DFT results

Crystal; Space group; Case; Method; Remark; Result
SrCa3Po4; Pm-3m; -; DFT-LDA; -; "strong-absorption onset (α = 10 μm⁻¹) 2.315 eV; reflectance at 589 nm 32.06 %; real refractive index (589 nm) 3.581; absorption index k at 589 nm 0.312; real refractive index (193 nm) 1.051; absorption index k at 193 nm 2.028"
YCuZnIn2; I4mm; -; HSE06 hybrid DFT; doubtful: it includes the strain energy of another functional's geometry; heat of formation -0.36 eV atom⁻¹
Rb2AsGeH; #11; same cell size and shape as Rb2AsSnH; PET-MAD-S 1.6 (machine-learned potential); -; "G_VRH 9.56 GPa; Hill-averaged Young's modulus 22.51 GPa; Poisson's ratio (Voigt–Reuss–Hill average) 0.177; longitudinal wave velocity of the polycrystalline aggregate 2.696 km s⁻¹; shear sound speed (polycrystalline) 1.689 km s⁻¹; Debye temperature (elastic) 175.1 K"
Ti3Te4; #12; same cell size and shape as Ga3Te4; DFT (PBEsol); -; "avg. NN distance rNN 2.734 angstrom; d_avg (Ti site to first-shell neighbours) 2.869 angstrom"
Y4SnPTe2; #74; -; r2SCAN meta-GGA; -; "near-Fermi-level density of states (DOS, window half-width ≈ 0.4 eV) 0.262 states/eV per atom; G_VRH 42.44 GPa; Hill-averaged Young's modulus 105.0 GPa; Poisson's ratio (Voigt–Reuss–Hill average) 0.237; longitudinal wave velocity of the polycrystalline aggregate 4.684 km s⁻¹; shear sound speed (polycrystalline) 2.751 km s⁻¹"
Pb3CdSe2Te2; #166; (11-20)-plane biaxial strain: -0.75%; DFT (PBEsol); -; "mh* (harmonic average over directions) 0.393 m₀; ΔE vs. the undeformed cell 0.801 meV per atom; average of the two in-plane principal stresses (tension taken as positive) -0.557 GPa"
La2MnZnAs2O2; P-4m2; -; HSE06 hybrid DFT; -; maximum local spin moment 4.151 μB
KBaP; #216; (110)-plane biaxial strain: +1.2%; AK13; doubtful; average electron effective mass 1.41 m₀
Pb2Sn2HgS5; #8; Cm-ordered, unlike-pair fraction 50%; DFT (PBEsol); -; energy difference ΔE with respect to the Cm arrangement having 14% dissimilar-atom pairs -1.122 meV per atom
RuNi2Pt2Pd; #123; (001)-plane biaxial strain: +2%; WC; -; "near-Fermi-level density of states (DOS, window half-width ≈ 0.2 eV) 1.550 states/eV per atom; spin polarization near the Fermi level -39.17 %; maximum local spin moment 0.550 μB"
Sr3IrO6; #225; -; TPSS; -; magnetization M 0.29 Bohr magnetons per atom
BaAlGeF; #129; -; HSE06 hybrid DFT; doubtful: it includes the strain energy of another functional's geometry; heat of formation -1.83 eV atom⁻¹